Calculated properties

Ru(CO)2_ads on ruthenium (10-15); r2SCAN+rVV10//rev-vdW-DF2 (remark: the same calculation in rev-vdW-DF2 missed its lab check); formation energy (reference phases: Ru(s), CH4(g), H2O(g), H2(g)) 2.16 eV
single Pd vacancy in amorphous Pd78Cu6Si16, mean over sites; PBEsol on r2SCAN geometries (remark: not checked against measurements; a learned potential made the glass; sites were chosen for an easy hop of the host's atom); E_form with bulk Pd as the reference 1.26 eV
CH2CCH adsorbed on Al/Sc-terminated Al3Sc(111); RPBE//rev-vdW-DF2 (remark: the same calculation in rev-vdW-DF2 missed its lab check); energy of formation from CH4(g) and H2(g) 4.35 eV
CH3N adsorbed on Ir(111); optB88-vdW//rev-vdW-DF2 (remark: the same calculation in rev-vdW-DF2 missed its lab check); E_form (ref. CH4(g), NH3(g), H2(g)) 0.34 eV
Mo(ads) on Mo(110) (B precoverage: 23.2 atoms per nm²), 1.12 nm² cell; RPBE//rev-vdW-DF2 (remark: the same calculation in rev-vdW-DF2 missed its lab check on clean surfaces); E_f vs. bulk Mo -0.83 eV; coverage-induced change in adsorption energy from the clean surface (positive if weaker) -1.83 eV
CH3CH2CH2CH2 adsorbed on Si-terminated Mo3Si(110); rev-vdW-DF2 (remark: this method missed its lab check); energy of formation from CH4(g) and H2(g) 1.76 eV
O interstitial in amorphous Ga-Zn-O (Ga:Zn = 2:1), at a site where it rests at charge 0 as a peroxide ion, with O bonded to Ga at 1.89 Å, Zn at 2.10 Å, and O bonded to Ga at 1.95 Å, Zn at 2.16 Å, Zn at 2.22 Å, Fermi level at the conduction band minimum, against ½O2; r2SCAN (remark: a learned potential made the glass; not checked against measurements, and a related check on crystals missed; a single hole may be bound too weakly; one site in one model); defect formation energy, q = -1 -0.28 eV
PF2 adsorbed on Al/Ni-terminated NiAl(110); r2SCAN+rVV10//rev-vdW-DF2 (remark: the same calculation in rev-vdW-DF2 missed its lab check); E_form (ref. HF(g), PH3(g), H2(g)) -1.86 eV
interstitial Cl in amorphous InGaZnO4 of low density (5.53 g/cm³), at a site where it rests at charge -1 as a chloride ion, with Cl bonded to Zn at 2.30 Å, Zn at 2.51 Å, In at 2.77 Å, Fermi level at the conduction band minimum, against ½Cl2; HSE06 (remark: a learned potential made the glass; not checked against measurements; one site in one model); defect formation energy, q = -1 -0.46 eV
CH3CH(CH2)NC(CH3)NC(CH2)CH3_ads on copper (111); optB88-vdW//rev-vdW-DF2 (remark: the same calculation in rev-vdW-DF2 missed its lab check); E_form (ref. CH4(g), NH3(g), H2(g)) 7.64 eV
Al(CH3)_ads on tungsten (110); rev-vdW-DF2 (remark: this method missed its lab check); formation energy with Al(s), CH4(g) and H2(g) as reference states -0.79 eV
interstitial H near the interfaces of the HfO2/SiO2/Si(110) structure, 1.7 Å into the amorphous HfO2 from interface 3, the second interface of SiO2 with HfO2, bonded to 1 O at charge +1, bonded to 2 Hf at charge -1, Fermi level at the VBM of Si, against H2 molecules; HSE06 (remark: one site in one model; not checked against measurements); formation energy (q = +1) -1.16 eV; formation energy (q = 0) 2.42 eV; formation energy (q = -1) 1.76 eV
Si-terminated IrSi(011) slab (axes b < a < c) carrying adsorbed CHCCH; r2SCAN+rVV10//rev-vdW-DF2 (remark: the same calculation in rev-vdW-DF2 missed its lab check); energy of formation from CH4(g) and H2(g) 4.43 eV
CHCHCHC(ads) on O-precovered Rh(111) with an O areal density of 6.0 × 10^14 cm⁻², 1.01 nm² cell; RPBE//rev-vdW-DF2 (remark: the same calculation in rev-vdW-DF2 missed its lab check on clean surfaces); energy of formation from CH4(g) and H2(g) 6.08 eV; coverage-induced change in adsorption energy from the clean surface (positive if weaker) 0.82 eV
adsorbed B atom on IrAl(110) with mixed Al–Ir termination; RPBE//rev-vdW-DF2 (remark: the same calculation in rev-vdW-DF2 missed its lab check); energy of formation from BH3(g) and H2(g) -0.79 eV
an O vacancy near the interface of amorphous SiO2 on amorphous InGaZnO4, 2.2 Å into the amorphous InGaZnO4 from interface 1, at a site bonded to 1 Ga + 1 In + 1 Zn, Fermi level at the VBM of amorphous InGaZnO4, against O2 molecules; HSE06 (remark: one site in one model; not checked against measurements); formation energy (q = +1) 1.72 eV; formation energy (q = 0) 3.59 eV
F dopant at the O site of amorphous Ga-Zn-O with cation ratio Ga:Zn = 1:5, at an O site originally bonded to Ga at 1.80 Å, Ga at 1.82 Å, Zn at 1.96 Å, Fermi level at the conduction band minimum, against ½F2 and ½O2; DD-PBE0 (remark: a learned potential made the glass; not checked against measurements; one site in one model; a lower form of another sort isn't counted); defect formation energy, q = +1 0.75 eV
CH2C(CH)N on Si-terminated CoSi2(111); r2SCAN+rVV10//rev-vdW-DF2 (remark: the same calculation in rev-vdW-DF2 missed its lab check); E_form (ref. CH4(g), NH3(g), H2(g)) 3.82 eV
SiCl2CH3_ads on nickel (111); optB88-vdW//rev-vdW-DF2 (remark: the same calculation in rev-vdW-DF2 missed its lab check); E_f (vs. CH4(g), SiH4(g), HCl(g), H2(g)) -2.93 eV
cyclo[CH(SiI2)CHCHCHCH] adsorbed on Si-terminated tetragonal MoSi2(112); rev-vdW-DF2 (remark: this method missed its lab check; the surface itself rearranges); E_f (vs. HI(g), SiH4(g), CH4(g), H2(g)) 1.88 eV
Ti(CH3CH(CH3)O) adsorbed on Si-terminated C54-TiSi2(111); rev-vdW-DF2 (remark: this method missed its lab check); formation energy (reference phases: Ti(s), CH4(g), H2O(g), H2(g)) -0.19 eV
interstitially incorporated N2 molecule in amorphous indium-gallium oxide (In:Ga molar ratio of 3:1), at a site beside a void where it rests at charge 0 as an N2 molecule, with N bonded to In at 2.40 Å, and N bonded to no metal, Fermi level at the conduction band minimum, against N2 gas; DD-PBE0 (remark: a learned potential made the glass; not checked against measurements; without dispersion; one site in one model; includes a lasting rearrangement of the glass); defect formation energy, q = 0 1.87 eV